| crystal | symmetry | functional | shear modulus [GPa] | Young's modulus [GPa] | experiment |
|---|---|---|---|---|---|
| Bi4Nb10TcTeO36 | P1 | r²SCAN | 68 | 159 | - |
| Fe₆Mn₆Zn₁₁O₃₂ | C2/m, monoclinic | r2SCAN+U | 69 | 183 | - |
| Hf15Ga5Sn4 | Cmcm | r²SCAN | 74 | 186 | - |
| Ta2O5 | Pmmn | r²SCAN | 62 | 168 | Ta2O5 (phase not stated): shear modulus = 58 GPa (effective C44 of textured sputtered film, surface acoustic waves), Young's modulus = 119 GPa (film, e-beam deposited on Co-Cr substrate) |
| dysprosium oxysulfide (Dy₂O₂S) | P6₃/mmc, hexagonal | r²SCAN | 69 | 176 | - |
| LiGeSeS | C2/m, monoclinic | r2SCAN+D4 | 11 | 29 | - |
| MoTa₂N₃ | P-62m, hexagonal | r²SCAN | 207 | 520 | - |
| 3R beta-diindium triselenide | - | r²SCAN | 16 | 39 | - |